At the DD-r²SCAN level, a gallium-on-arsenic antisite defect (GaAs) in gallium arsenide (M_tot = 3 μ_B at q = +1, M_tot = 2 μ_B at q = 0) (remark: the spin is unsure) shows a mass-weighted displacement ΔQ between the charge states (+1/0) of 2.44 amu^½ Å and a largest displacement of an atom between the charge states (+1/0) of 0.11 Å. At the HSE06 hybrid DFT level, an O vacancy near the interface of GeO2 on Ge(001) (2.7 Å into the amorphous GeO2 from interface 1, at a site bonded to 2 Ge) (remark: one site in one model; one charge is only metastable; includes a wider rearrangement of the stack; the carrier is trapped on other atoms nearby; its rebonding leaves an atom further out short of a bond; a charge may be bound only by the small cell; this method missed its lab check; includes rebonding) shows a mass-weighted displacement ΔQ between the charge states (0/-1) of 26.7 amu^½ Å. According to HSE06 hybrid DFT, substitutional copper on the silicon site (CuSi) in disilicon dinitride oxide in No. 36 (M_tot = 4 μ_B at q = +1, M_tot = 3 μ_B at q = 0) has a mass-weighted displacement ΔQ between the charge states (+1/0) of 1.31 amu^½ Å and a largest displacement of an atom between the charge states (+1/0) of 0.13 Å. According to DD-r²SCAN, Se on O's site in bixbyite In2O3 in Ia-3 (net spin 0 μB at charge +2 and 1 μB at charge +1) (remark: one charge is never the lowest (negative U)) has a mass-weighted displacement ΔQ between the charge states (+2/+1) of 4.96 amu^½ Å and a largest displacement of an atom between the charge states (+2/+1) of 0.34 Å.